Simulation summary

Formula  Space group  System  Method  MLIP-BTE ⟨κ_lat⟩ at room temperature [W/mK]  Phonon thermal conductivity in the direction of highest conductivity at room temperature from Boltzmann transport calculations with an ML potential [W/mK]  Lattice contribution to the thermal conductivity at room temperature, minimized over direction (Boltzmann equation, ML interatomic potential) [W/mK]  κL anisotropy (max/min) at room temperature from the phonon BTE with an ML potential  Average isotopically pure lattice thermal conductivity at room temperature (BTE, machine-learning potential) [W/mK]  Average fractional linewidth Γ/ω at room temperature from the phonon BTE with an ML potential [%]
LiBO2  #26  temperature: 300, grain: 20  Boltzmann equation in PET-MAD, on a structure that the potential relaxed and DFT didn't  63.45  107.62  21.45  5.02  68.50  0.53